DFT results

1. LiSbP2Se6 (P2_1): at 0 K, r2SCAN+rVV10 max. clamped EO coefficient r_ij 17.30 pm/V, constant-strain EO figure of merit n³r in the most favorable direction 451.1 pm/V, maximum clamped EO figure of merit n³r/ε_r (ε_r in the field direction) 15.99 pm/V
2. LiTlMg2Te3 (P3m1): at 0 K, r2SCAN+rVV10 max. clamped EO coefficient r_ij 7.45 pm/V, constant-strain EO figure of merit n³r in the most favorable direction 104.1 pm/V, maximum clamped EO figure of merit n³r/ε_r (ε_r in the field direction) 10.44 pm/V
3. Li4TiS3Br2 (Imm2): at 0 K, r2SCAN+rVV10 max. clamped EO coefficient r_ij 22.95 pm/V, constant-strain EO figure of merit n³r in the most favorable direction 344.9 pm/V, maximum clamped EO figure of merit n³r/ε_r (ε_r in the field direction) 13.96 pm/V
4. Cd5(BO3)3F (Cm): at 0 K, r2SCAN max. clamped EO coefficient r_ij 3.01 pm/V, constant-strain EO figure of merit n³r in the most favorable direction 19.9 pm/V, maximum clamped EO figure of merit n³r/ε_r (ε_r in the field direction) 1.71 pm/V
5. (H3O)PbI3 (R3): at 0 K, r2SCAN max. clamped EO coefficient r_ij 9.84 pm/V, maximum n³r (clamped) 69.3 pm/V, constant-strain n³r normalised by the permittivity along the field for the most favourable direction 10.62 pm/V
6. beta-Be(OH)2: at 0 K, r2SCAN max. clamped EO coefficient r_ij 0.66 pm/V, maximum clamped EO figure of merit n³r/ε_r (ε_r in the field direction) 0.53 pm/V, constant-strain EO figure of merit n³r in the most favorable direction 2.5 pm/V
7. PbZn2S3 (Pmn21): at 0 K, r2SCAN+rVV10 max. clamped EO coefficient r_ij 4.37 pm/V, constant-strain EO figure of merit n³r in the most favorable direction 74.4 pm/V, maximum clamped EO figure of merit n³r/ε_r (ε_r in the field direction) 5.80 pm/V
8. LuBi2ScO6 (R3): at 0 K, r2SCAN+D4 max. clamped EO coefficient r_ij 17.55 pm/V, maximum n³r (clamped) 213.6 pm/V, constant-strain n³r normalised by the permittivity along the field for the most favourable direction 6.71 pm/V
9. Mg2TaN3 (Cc): at 0 K, r2SCAN+rVV10 max. clamped EO coefficient r_ij 30.76 pm/V, constant-strain EO figure of merit n³r in the most favorable direction 672.2 pm/V, maximum clamped EO figure of merit n³r/ε_r (ε_r in the field direction) 13.51 pm/V
10. K2Pb2O3 (I2_13): at 0 K, r2SCAN+rVV10 max. clamped EO coefficient r_ij 0.50 pm/V, maximum n³r (clamped) 5.3 pm/V, constant-strain n³r normalised by the permittivity along the field for the most favourable direction 0.55 pm/V
11. NaZnNb3O9 (R-3): at 0 K, the Pockels tensor max. clamped EO coefficient r_ij 0.00 pm/V, maximum clamped EO figure of merit n³r/ε_r (ε_r in the field direction) 0.00 pm/V, constant-strain EO figure of merit n³r in the most favorable direction 0.0 pm/V
12. RbTl2In2Br5 (P2): at 0 K, r2SCAN+rVV10 max. clamped EO coefficient r_ij 9.79 pm/V, constant-strain EO figure of merit n³r in the most favorable direction 113.8 pm/V, maximum clamped EO figure of merit n³r/ε_r (ε_r in the field direction) 4.10 pm/V
13. Rb2MgGeCl6 (R-3): at 0 K, the Pockels tensor max. clamped EO coefficient r_ij 0.00 pm/V, maximum clamped EO figure of merit n³r/ε_r (ε_r in the field direction) 0.00 pm/V, constant-strain EO figure of merit n³r in the most favorable direction 0.0 pm/V
14. MgZnTe2 (P-4m2): at 0 K, r2SCAN+rVV10 max. clamped EO coefficient r_ij 2.91 pm/V, constant-strain EO figure of merit n³r in the most favorable direction 45.6 pm/V, maximum clamped EO figure of merit n³r/ε_r (ε_r in the field direction) 5.22 pm/V
15. AgHS (R3m): at 0 K, r2SCAN max. clamped EO coefficient r_ij 7.19 pm/V, maximum n³r (clamped) 104.4 pm/V, constant-strain n³r normalised by the permittivity along the field for the most favourable direction 12.60 pm/V
16. elpasolite-type (NH4)2NaGaF6: at 0 K, the Pockels tensor max. clamped EO coefficient r_ij 0.00 pm/V, maximum clamped EO figure of merit n³r/ε_r (ε_r in the field direction) 0.00 pm/V, constant-strain EO figure of merit n³r in the most favorable direction 0.0 pm/V
17. KLiCdSe2 (P3m1): at 0 K, r2SCAN+rVV10 max. clamped EO coefficient r_ij 4.41 pm/V, maximum n³r (clamped) 46.4 pm/V, constant-strain n³r normalised by the permittivity along the field for the most favourable direction 5.48 pm/V